r2SCAN+rVV10 run on monoclinic C₉H₉F₃N₂O₃S [P2₁] finished: hole mass along the b-axis = 12 m_0, mh* (⊥ bc plane) = 24 m_0, hole effective mass along [001] = 36 m_0